{"formula": "SiH(CH3)3* dissociating to Si(CH3)3* + H* on Ru(0001) at 3.1 Me-amd/nm²", "case": "1.59 nm² cell, Me-amd: N,N'-dimethylacetamidinate", "xc": "optB88-vdW//rev-vdW-DF2", "remark": "the same calculation in rev-vdW-DF2 missed its lab check on clean surfaces' barriers; the barrier may be too high, as the path starts above the reactants' lowest state; the clean surface's cell may differ in width; the clean surface's value is doubtful", "transition-state destabilisation relative to the clean surface, both energies referenced to the gas (positive = less stable) [eV]": 1.05}
{"formula": "Si2N2O", "sg": "Cmc21", "case": "C on N's site, net spin 0 μB at charge +1 and 1 μB at charge 0", "xc": "r²SCAN", "remark": "a lower electronic state was found; one charge would lose its carrier to a band; such values missed their lab check", "full width at half maximum of the emission band at 0 K for electron capture at charge +1 [eV]": 0.52}
{"formula": "AlN (aluminum nitride)", "case": "Li–Sc complex (Li_{Al}–Sc_{Al}), charge -1, spin 1/2, about Cs symmetry, nucleus: Al with 4 N at 1.85 to 1.91 Å, 1.85 Å from the atom with the most spin, mean of 2 alike", "xc": "HSE", "remark": "the isotropic part lacks core polarization", "a_iso(²⁷Al) [MHz]": -25.4, "²⁷Al dipolar hyperfine coupling b (A_∥ = a_iso + 2b) [MHz]": 1.08}
{"formula": "Ge–Ge oxidation by H2O2(aq) in the GeH(GeH3)(OH)-GeH3 cluster model of Ge", "case": "+3 explicit H2O, 1 M etchant, 1-step oxidation, alternative to the lowest route found", "xc": "r2SCAN-D4/SMD//B3LYP-D4", "remark": "this method missed its lab check; ωB97M-V's barriers for Ge and SiGe are far above those from measured etch rates", "Gibbs energy of activation at 25 °C taken as the largest increase from the reactants or any preceding minimum [kJ/mol]": 109.0}
{"formula": "hexagonal La2O3", "sg": "P-3m1", "case": "Sn on La's site, net spin 0 μB at charge +1 and 1 μB at charge 0, in a metastable form at charge +1", "xc": "DD-r2SCAN", "remark": "one charge is never the lowest (negative U); the host also self-traps holes; such values missed their lab check", "vertical transition energy for radiative hole capture, initial charge state 0 [eV]": 1.95, "optical ionization energy (vertical) for hole detrapping from charge +1 [eV]": 4.81}
{"formula": "fluorinated (001)-oriented m-HfO2 slab with 7.6 bridge-bonded F atoms per nm²", "case": "C atom (in C2H5O; bonded to 3 H and C) of reacted Si(OEt)4 (split into C6H15O3Si (on Hf and O) and C2H5O (on Hf)), θ = 0.95 nm⁻²", "xc": "r2SCAN+rVV10", "remark": "one of several forms of this termination; the surface is metastable, as it has a lower form; other products may be lower", "carbon–hydrogen bond length [Å]": 1.09, "C-C bond distance [Å]": 1.52, "vertical distance above the highest heavy atom of the adsorbate-free surface [Å]": 2.8}
{"formula": "Al2O3-covered Al0.25Ga0.75N(0001)", "case": "Ga atom (bonded to 3 N at 1.87 to 1.88 Å; 2.4 Å from the defect's centre; 3.3 Å into the Al0.25Ga0.75N from the interface at the Ga face (0001) of Al0.25Ga0.75N) at an N vacancy (charge +3; 4.0 Å into the Al0.25Ga0.75N from the interface at the Ga face (0001) of Al0.25Ga0.75N) in a stack", "xc": "HSE06 ΔSCF", "remark": "atoms' shifts narrowly missed their lab check; one small model of the interface; the glass has partly ordered", "Ga 2p binding energy shift referenced to the average in the interior of defect-free Al0.25Ga0.75N [eV]": 2.16}
{"formula": "amorphous In-Zn-O with In:Zn = 1:2", "case": "Zn atom (bonded to 4 O; 2.88 Å from the defect) at interstitial H (charge -1; as H on metal; nearest metals Zn at 1.6 Å, In at 1.8 Å, Zn at 2.4 Å, Zn at 2.9 Å and Zn at 3.1 Å)", "xc": "r²SCAN", "remark": "such values missed their lab check; a learned potential made the glass; usually not the lowest form at this charge", "zinc-67 quadrupolar coupling C_Q [MHz]": 25.3, "asymmetry parameter of the nuclear quadrupole interaction": 0.77}
{"formula": "CH3C(CH2)CH3 adsorbed on Al/Ru-terminated RuAl(110)", "xc": "rev-vdW-DF2", "shortest C-Ru distance (adsorbate C, surface Ru) [Å]": 2.19, "shortest C-Al distance (adsorbate C, surface Al) [Å]": 2.42, "length of the C–H bond in the adsorbed state [Å]": 1.15, "longest C-C bond length in the adsorbate [Å]": 1.52}
{"formula": "Si(100)-(2×1), with one H on each dimer atom", "case": "reaction Si-H* + Sb(NMe2)3 → Si-Sb(NMe2)2* + HNMe2 (ligand exchange on a hydrogen-ended surface), 1.18 nm² cell", "xc": "HSE06-D3(BJ)//r2SCAN+rVV10", "remark": "not checked against measurements; includes a rearrangement after desorption", "E_a,overall incl. desorption (largest energy increase from any state to a later one) [eV]": 0.54}
{"formula": "zinc blende ZnS", "sg": "No. 216", "case": "Ti substituting for Zn (Ti_{Zn}), most stable geometry for each charge state", "xc": "HSE", "remark": "not checked against measurements", "principal value of the isotropic elastic dipole tensor, P, for q = 0 (positive = expansive) [eV]": 3.5}
{"formula": "beta-Si3N4", "sg": "P63/m", "case": "P on Si's site next to interstitial O, net spin 0 μB at charge +1 and 1 μB at charge 0, in a metastable form at charge +1", "xc": "HSE", "remark": "it has rearranged away from the named sites; the pair isn't bound at some charges; one vibration describes it poorly; from an extrapolated curve; such values missed their lab check", "Huang–Rhys factor in charge state +1, starting from the geometry of charge state 0": 20}
{"formula": "reaction Ir(EtCp)(cod)* → Ir(cyclo[C(CHCH3)CHCHCHCH])(cod)* + H* on Ir(111) precovered with 3.7 CO per nm²", "case": "1.61 nm² cell, cod: 1,5-cyclooctadiene", "xc": "rev-vdW-DF2", "remark": "this method missed its lab check on clean surfaces' barriers; any barrier to entering the layer is left out", "apparent activation energy relative to the gas-phase reactant [eV]": -0.80}
{"formula": "free-standing ZrO2 slab (parent phase: cubic Fm-3m, orientation: (100), cation layers: 6)", "case": "adsorbate density 2 H2O/26 Å² on each face", "xc": "HSE06 on r2SCAN+rVV10 geometries", "remark": "not checked against measurements; the film left that phase as it relaxed, and what it became depends on the search; sensitive to the arrangement of H; the k-mesh can miss a band edge", "ionisation energy I measured to the upper of the slab's two vacuum levels [eV]": 6.68, "ionisation energy on the lower-vacuum-level side [eV]": 6.64, "E_EA on the high-vacuum-level side of the film [eV]": 1.04, "electron affinity E_ea of the termination with the lower vacuum energy [eV]": 1.00, "theoretical bandgap energy (counting any surface states) [eV]": 5.64}
{"formula": "MFM capacitor at V = 0 (film: Pca21 Hf0.5Zr0.5O2 (001), both electrodes: Mo (110))", "case": "8 cation planes thick, ordered alloy, bcc Mo strained to fit the film, abrupt single-domain model, polarization counted from cubic fluorite, with Ta in place of the metal of the electrode's first plane at its top interface, at the bottom electrode", "xc": "RPBE on r2SCAN+rVV10 geometries", "remark": "the same calculation in r2SCAN+rVV10 missed its lab check; includes any change in the interface's bonding", "n-type SBH difference between polarization states (away from minus toward the electrode) [eV]": 0.05}
{"formula": "outward migration of B at the C54-phase TiSi2(131) surface with mixed Si/Ti termination", "case": "a < b < c axes, 1.4 B atoms/nm² coverage, out of the favoured site at most 2.15 Å below the surface into the favoured surface site", "xc": "BEEF-vdW on rescaled rev-vdW-DF2 geometries", "remark": "not checked against measurements; the saddle leads to a state with a displaced host atom", "overall energy barrier without zero-point correction [eV]": 0.78}
{"formula": "hydroxylated α-Al2O3(0001) (15.3 bridging OH nm⁻²)", "case": "reaction O-H* + (O)2Ta(NMe2)3* → (O)3Ta(NMe2)2* + HNMe2 (later ligand exchange; following O-H* + Ta(NMe2)5 → O-Ta(NMe2)4* + HNMe2 and then O-H* + O-Ta(NMe2)4* → (O)2Ta(NMe2)3* + HNMe2; the grafted Ta is bonded to two O and one OH of the surface), slab area 1.37 nm² per cell", "xc": "transition-state theory on HSE06-D3(BJ)//r2SCAN+rVV10", "remark": "r2SCAN+rVV10 missed its lab check on barriers; the products lie above the transition state", "base-10 logarithm of the rate constant in s⁻¹ for crossing the activation barrier at 100 °C": 7.6, "base-10 logarithm of the rate constant in s⁻¹ for crossing the activation barrier at 200 °C": 8.6, "base-10 logarithm of the rate constant in s⁻¹ for crossing the activation barrier at 300 °C": 9.3, "base-10 logarithm of the rate constant in s⁻¹ for crossing the activation barrier at 400 °C": 9.8}
{"formula": "beta-gallium oxide", "sg": "No. 12", "case": "Al–vacancy complex (Al_{Ga}–Va_{O}), with the Ga site 6-coordinated by O (⟨d⟩ = 2.00 Å) and the O site 3-coordinated by Ga (⟨d⟩ = 1.87 Å), net spin moment 1 μ_B at q = +1, 0 μ_B at q = 0, q = +1 metastable", "xc": "HSE", "remark": "one charge is never the lowest (negative U); the pair isn't bound at some charges; such barriers missed their lab check, and real ones can be far lower", "classical barrier for electron capture at charge state +1 (configuration-coordinate diagram) [eV]": 0.12, "Marcus electron-capture barrier, q = +1 [eV]": 0.14}
{"formula": "interface-adjacent H interstitial in the HfO2/GaAs(110) heterostructure", "case": "0.2 Å into the GaAs from interface 2, the lower (110) face of GaAs against HfO2, bonded to 1 O at charge +1, bonded to 2 Hf at charge -1", "xc": "HSE", "remark": "one site in one model; one charge is only metastable; this method missed its lab check", "+1/0 trap level above the GaAs valence band edge [eV]": 1.50, "E_CBM(GaAs) − ε(+1/0) [eV]": -0.25, "thermodynamic charge-state transition energy (+1/0) measured from the valence band top of amorphous HfO2 [eV]": 4.60, "conduction band minimum of amorphous HfO2 minus the (+1/0) charge transition level [eV]": 0.95}
{"formula": "interstitial O atom near the interface of a SiO2 layer on Si(111)", "case": "0.4 Å into the Si from interface 2, bonded to 2 Si at charge 0, Fermi level at the VBM of Si, against O2 molecules", "xc": "HISS", "remark": "one site in one model; not checked against measurements", "E_f (q = 0) [eV]": -3.85}
{"formula": "amorphous In-Ga-Zn oxide (In:Ga:Zn = 3:1:1)", "case": "O atom (bonded to 1 In and 2 Ga; 3.27 Å from the defect) at an O vacancy with one H 2.8 Å away (charge -1; as H on metal; the missing O was bonded to 3 In and 1 Ga; the metals nearest to the vacant site are Ga at 1.4 Å, In at 2.0 Å, In at 2.5 Å, In at 3.6 Å and Ga at 3.9 Å)", "xc": "r²SCAN", "remark": "such values missed their lab check; a learned potential made the glass; metals trap two of the electrons, and in HSE06 such forms are almost never as stable as charge +1", "¹⁷O QCC (C_Q) [MHz]": 6.11, "asymmetry parameter of the nuclear quadrupole interaction": 0.29}
{"formula": "Sn_Si defect near the polar-face SiO2/4H-SiC interface", "case": "1.2 Å into the amorphous SiO2 from interface 2, the C face, (000-1), of 4H-SiC against SiO2, at a site bonded to 1 C + 3 O, Fermi level at the VBM of 4H-SiC, against grey Sn and Si", "xc": "HISS", "remark": "one site in one model; a hybrid's energy for a metal is a doubtful reference; not checked against measurements", "E_f (q = 0) [eV]": 5.62}
{"formula": "the reactant complex of the gas-phase protolysis PtF6 + CH3CH(CH3)OH → Pt(CH3CH(CH3)O)F5 + HF", "case": "triplet", "xc": "PBE0-D3(BJ)//ωB97X-D3(BJ)", "remark": "not checked against measurements; strong spin-orbit coupling is left out", "enthalpy minus the summed enthalpies of the isolated reactants, all at 298 K [kJ/mol]": -147.4}
{"formula": "α-cristobalite SiO2(101) surface with 4.9 single silanol groups per nm²", "case": "band of the O-H stretch of OH bonded to Si (one mode per cell) at the reacting site after the step Hf-O-H* + ZnEt2 → Hf-O-ZnEt* + C2H6 (earlier: HfCl4 binds at O-H and loses Cl as HCl, then H2O replaces the grafted group's Cl with OH, releasing HCl (three times)), supercell cross-section 1.6 nm²", "xc": "rev-vdW-DF2", "remark": "such values missed their lab check in r2SCAN+rVV10; the product may have lower forms", "wave number (harmonic) [cm⁻¹]": 3639}